Computed values

formula  space group  case  method  remark  largest shift of a host atom [Å]
Hf₄ZrSe₆Te₄  P3m1  point defect Oᵢ⁰, 45-atom host supercell  r²SCAN+D3(BJ)  -  1.948
WSTe  P6̄m2  point defect Hᵢ⁰, 24-atom host supercell  r²SCAN+D3(BJ)  -  0.043
D03-ordered triiron aluminide  -  point defect Oᵢ⁰, 32-atom host supercell  r2SCAN  -  0.401
Ba4PdZn3  Pmm2  neutral Zn vacancy (site 2 of 3), 32-atom cell  r2SCAN  -  0.381
Y2Co2Ga  P4/mbm  neutral Co interstitial, 30-atom cell  r2SCAN  doubtful: the result may have an error that comes from the set-up or the analysis  1.901
Ag₂In₂SO₃  Pm  point defect Vac_Ag⁰ (next to 2 O), 32-atom host supercell  PBEsol  -  0.513
VF₃ (vanadium trifluoride)  Pm3̄m  point defect Cuᵢ⁰, 32-atom host supercell  r2SCAN  -  0.089
La₅SnGe₂  Fmmm  point defect Oᵢ⁰, 32-atom host supercell  r2SCAN  -  0.264
AlAsSe3  C2/m  neutral Ar interstitial, 30-atom cell  r²SCAN+D3(BJ)  -  0.336
Ba₃Zn₄Si₄  Immm  point defect Znᵢ⁰, 33-atom host supercell  r2SCAN  -  0.530
V₃C₂  R3̄c  point defect Hᵢ⁰, 40-atom host supercell  r2SCAN  -  0.061
AlAs (aluminium arsenide)  -  point defect Asᵢ⁰, 54-atom host supercell  r2SCAN  -  1.796